Calculated properties

Formula  Symmetry  System  Method  Result
orthorhombic zirconium molybdenum nitride (ZrMoN₂)  Pnma  (103) surface  DFT (r2SCAN)  surface energy σ 1.98 J/m^2
LiCuSn2TeSe2  R3m  -  hybrid DFT (HSE06)  volume per atom 24.4 Å3/atom